| crystal | space group | case | method | remark | surface formation energy [J/m^2] | experiment |
|---|---|---|---|---|---|---|
| tetragonal diplatinum silicide | - | (100) facet, t_film = 4.0 Å | WC | doubtful: it includes the strain energy of another functional's geometry | 1.9 | - |
| Al2Cu | P-3m1 | (10-10) facet, t_film = 12.3 Å | PET-OMat-S (machine-learned potential) | - | 1.0 | - |
| Ga (gallium) | R-3m | (0001) facet, t_film = 12.3 Å | DFT (r2SCAN) | - | 0.9 | Ga (Cmce): mean surface energy = 0.77 J/m² (293 K) |
| gamma-nickel | - | (111) facet, t_film = 10.0 Å | DFT (LDA) | doubtful: it includes the strain energy of another functional's geometry | 2.6 | Ni (Fm-3m): mean surface energy = 2.28 J/m² (solid-vapor surface) |
| tetragonal lanthanum oxychloride | P4/nmm | (100) facet, t_film = 4.1 Å | DFT (PBE) | - | 0.4 | - |
| ordered AlP0.5As0.5 | R3m | (11-20) facet, t_film = 7.9 Å | DFT (LDA) | doubtful: it includes the strain energy of another functional's geometry | 1.0 | - |
| AuCdSn8 | C222 | (010) facet, t_film = 11.8 Å | DFT (LDA) | doubtful: it includes the strain energy of another functional's geometry | 0.6 | - |
| IrCoSi2 | P21 | (001) surface, 4.6 Å film | SevenNet-l3i5 (machine-learned potential) | - | 1.2 | - |
| hexagonal molybdenum phosphide | - | (11-20) facet, t_film = 8.0 Å | DFT (PBE) | doubtful: it includes the strain energy of another functional's geometry | 2.5 | - |
| wurtzite zinc selenide | P63mc | (10-10) facet, t_film = 6.9 Å | DFT (PBEsol) | - | 0.4 | ZnSe (F-43m): surface energy = 0.6 J/m² ((110) face, fracture energy, fracture experiments) |
| CoScTe | F-43m | (110) facet, t_film = 8.4 Å | PET-OMat-S (machine-learned potential) | - | 1.1 | - |
| AsB2GaN2 | Cm | (010) facet, t_film = 7.5 Å | PBE+D3(BJ) | doubtful: it includes the strain energy of another functional's geometry | 0.7 | - |
| CGeSiSn | P3m1 | (11-20) facet, t_film = 5.6 Å | DFT (PBEsol) | - | 1.1 | - |
| hcp iridium | P63/mmc | (10-10) facet, t_film = 7.1 Å | PET-OMat-S (machine-learned potential) | - | 2.2 | - |
| AuIn | P4/mmm | (110) facet, t_film = 13.0 Å | revPBE+D3(BJ) | doubtful: it includes the strain energy of another functional's geometry | 1.0 | - |
| PdNiSi2 | Pmn21 | (010) surface, 5.4 Å film | SevenNet-l3i5 (machine-learned potential) | - | 1.4 | - |
| α-PbO2-type germanium dioxide | Pbcn | (001) facet, t_film = 9.7 Å | SevenNet-0 (machine-learned potential) | - | 1.0 | - |
| wurtzite AlN | P63mc | (10-10) surface, 13.5 Å film | DFT (PBEsol) | - | 2.3 | - |
| half-Heusler FeSbTi | - | (110) facet, t_film = 8.3 Å | MACE-MPA-0 (machine-learned potential) | - | 1.4 | - |
| titanium dioxide(B) | - | (100) facet, t_film = 5.9 Å | SevenNet-0 (machine-learned potential) | - | 0.4 | TiO2 (rutile, P42/mnm): mean surface energy = 2.2 J/m² (surface enthalpy) |
| FeGa2Pt | P4/mmm | (110) facet, t_film = 10.5 Å | PW91 | doubtful: it includes the strain energy of another functional's geometry | 1.1 | - |
| Al6P3Sb2As | C2 | (100) surface, 18.4 Å film | PET-OMAD-S (machine-learned potential) | - | 0.7 | - |
| RuNiGe2 | P21 | (001) surface, 9.5 Å film | PET-OMat-S (machine-learned potential) | - | 1.7 | - |
| Cr2S4Ti | C2/m | (001) facet, t_film = 5.3 Å | DFT (PBEsol) | - | 0.4 | - |